With r²SCAN, we obtain for the neutral fluorine interstitial (Fᵢ) in RbZn₄As₃ in P4/mmm (32-atom cell, μi = μi(pure element)) a ΔEf of -2.6 eV.

With vdW-DF2, we obtain for Zr₈CN₂ in C2/m a N(E) within ~0.4 eV of EF of 0.704 states/eV per atom.

With r²SCAN+rVV10, we obtain for the (100) surface of Mo2As3 in P21/m (12.0 Å film) (remark: doubtful: it includes the strain energy of another functional's geometry) an E_surf of 1.1 J m-2.

Calculations on a neutral selenium-on-tellurium antisite (Se_Te) in Cd₄SSeTe₂ in Pmm2 (32-atom cell, μi = μi(pure element)) with r²SCAN+D3(BJ) (remark: doubtful: it includes the strain energy of another functional's geometry) yield a ΔEf of -0.5 eV.

With r²SCAN, we obtain for a neutral Ti-on-Mo antisite (site 3 of 3) in TiMo3Ge7Si in Pm (24-atom cell, from the pure elements) a ΔEf of -0.2 eV.

Calculations on the (110) Ir₂CoZn surface in P4mm (slab thickness = 7.6 Å) with HSE06 yield a total magnetic moment per atom of 0.7 μB per atom.

Calculations on arsenic at the oxygen position (As_O) in B1 calcium oxide (1 out of 16) with MS1 yield a net spin magnetization integrated over the cell of 1 μ_B and a maximum local spin moment of 0.343 μ_B.

With r²SCAN, we obtain for Ti₇TaC₄ in R3m a N(E) within ~0.4 eV of EF of 0.546 states/eV per atom.

Calculations on Zr₁₃Re₂Te₁₂ in I4 (intermediate pair configuration) with HSE06 yield a N(E) within ~0.4 eV of EF of 0.420 states/eV per atom.

Calculations on the (110) MgNbRuAl surface in F4̄3m (slab thickness = 13.3 Å) with HSE06 (remark: doubtful: it includes the strain energy of another functional's geometry) yield an E_surf of 2.1 J m-2.

With HSE06, we obtain for Pt4ZnAl3 in I4/mmm a N(E) within ~0.2 eV of EF of 0.255 states/eV per atom.

With PBEsol, we obtain for the (100) surface of Eu2CN2Cl2 in C2/m (14.2 Å film) a CBM depth below vacuum of 1.5 eV.